Simulation summary

Crystal & Symmetry & System & Theory & Maximum spin magnetic moment on a single atom [Bohr magnetons] \\
\hline
Co1 Mg1 O2 & Cm & (100) plane strained biaxially by +1% & r2SCAN+rVV10 & 2.560 \\